formula, symmetry, case, theory, remark, ionization potential [eV]
NaGaAs(001), #12, 14.2 Å thin film, hybrid DFT (HSE06), -, 3.13
V3Se4, C2/m, "(010) surface, 8.3 Å film", DFT (r2SCAN), not the ground state; doubtful, 5.01
zinc germanium nitride(112̄0), #160, 4.8 Å thin film, DFT (PBEsol), -, 5.68
lonsdaleite silicon(101̄1), -, "slab thickness 4.4 Å, H-passivated", hybrid DFT (HSE06), -, 5.53
ScAlTa₂O₈(010), #65, 10.1 Å thin film, r2SCAN+rVV10, -, 7.26
lithium zinc phosphate(100), #82, 11.8 Å thin film, optB88-vdW, -, 7.64
triclinic copper tungstate(100), -, 4.6 Å thin film, DFT (PBEsol), not the ground state, 5.56
tungsten ditelluride, -, freestanding sheet, TPSS, -, 4.78